Calculated properties

At the PET-MAD-S 1.6 (machine-learned potential) level, ZnCdP8 in P-1 shows a volume of 19.5 Å³/atom. According to r2SCAN meta-GGA, NbRuFeIn in F-43m, #216 ((001)-plane biaxial strain: -1.5%) has a volume of 14.9 Å³/atom.